Calculated properties

Ca7CoNb8F48 (P-1) | DFT (r2SCAN) (remark: the magnetic order is undecided) | largest atomic magnetic moment 2.52 μ_B | μ_0M_s 0.05 T | energy gain of the FM state over the most stable alternative spin configuration -15 meV per magnetic atom
UHfTa2C4 (R3m) | DFT (r2SCAN) (remark: the magnetic order is undecided) | largest atomic magnetic moment 1.10 μ_B | μ_0M_s 0.16 T | spin polarization ratio at the Fermi energy (absolute value) 18 % | energy gain of the FM state over the most stable alternative spin configuration 1 meV per magnetic atom
Sr2FeTaO6 (P21/c) | DFT (r2SCAN) | largest atomic magnetic moment 3.94 μ_B | μ_0M_s 0.00 T | energy gain of the FM state over the most stable alternative spin configuration -31 meV per magnetic atom
Li2CoSi4O10 (P212121, #19) | r²SCAN+U (remark: the magnetic order is undecided) | largest atomic magnetic moment 2.51 μ_B | μ_0M_s 0.15 T | energy gain of the FM state over the most stable alternative spin configuration 0.0 meV per magnetic atom